First-principles data

Ge2Sb2Se5 [Cm] (+1.6% (010) biaxial strain, out-of-plane dimension fixed) was studied in DFT (LDA) (remark: doubtful: the gap is so narrow that the bands may be crossed or inverted), where its calculated band-gap energy equals 0.12 eV.
Within DFT-PBEsol, MoWS2Te2 [P-6m2] (at 4 GPa) (remark: doubtful: the gap is so narrow that the bands may be crossed or inverted) is found to have a calculated band-gap energy of 0.08 eV.